| crystal | symmetry | system | theory | remark | result | experiment |
|---|---|---|---|---|---|---|
| ThBeN$_{2}$ | P2$_{1}$/c, No. 14 | - | hybrid DFT (HSE06) | - | calculated band gap E$_{g}$ 3.3 eV | - |
| Co2Al5 | P63/mmc | - | DFT (r2SCAN) | - | mass per unit volume 4.45 g/cm³; energy relative to competing phases -17 meV atom⁻¹; cohesive energy (E$_{coh}$) 4.32 eV/atom; electronic DOS g(E$_{F}$) 0.12 per eV per atom | density = 4.329 g/cm³ (X-ray) |
| GaAsO3 | R-3 | - | r2SCAN+rVV10 | - | interlayer sliding barrier 2.29 meV Å⁻²; sliding energy barrier (higher value if there are two interlayer gaps) 2.29 meV Å⁻² | - |
| WSr$_{6}$O$_{6}$F$_{6}$ | R$\bar{3}$, No. 148 | - | derived from HSE06, and from the study of self-trapping (r2SCAN+rVV10, with the carrier's self-interaction removed), with any spin-orbit correction | - | calculated band gap (including any spin-orbit correction) minus the self-trapped hole level depth 2.32 eV | - |
| Ni$_{4}$Li$_{2}$O$_{5}$ | P$\bar{3}$m1, No. 164 | - | r2SCAN+U+rVV10 | - | calculated band gap E$_{g}$ 3.5 eV | - |
| Mn$_{4}$Mg$_{35}$GeO$_{40}$ | C2/m, No. 12 | - | r2SCAN+U | - | minimum splitting between the top two valence bands near the VBM 0.00 eV; splitting between the spin-up and spin-down valence band maxima 0.00 eV | - |
| Sn$_{3}$Y$_{2}$Te$_{6}$ | C2/m, No. 12 | - | r2SCAN+rVV10 | - | mass per unit volume 5.82 g/cm³; energy relative to competing phases 46 meV atom⁻¹; cohesive energy (E$_{coh}$) 3.97 eV/atom | - |
| SiTeSe | Cc | (11-1) surface | r2SCAN+rVV10 | - | specific surface energy 0.6 J/m^2 | - |
| PdRe$_{4}$V$_{2}$Ti$_{3}$(103) surface | P4/mmm, No. 123 | - | DFT (r2SCAN) | - | specific surface energy 3.0 J/m^2 | - |
| Sn$_{4}$HgAu$_{3}$Co$_{3}$ | C2/m, No. 12 | - | DFT (r2SCAN) | the magnetic order is undecided | magnetic moment 0.0 μB per atom | - |
| manganese metavanadate | C2/c, No. 15 | - | r2SCAN+U | - | shear modulus G 28 GPa; Young's modulus E 72 GPa | - |
| GeSiS$_{3}$ | P2$_{1}$/c, No. 14 | - | DD-r2SCANH with spin-orbit coupling | - | calculated band gap E$_{g}$ 3.5 eV | - |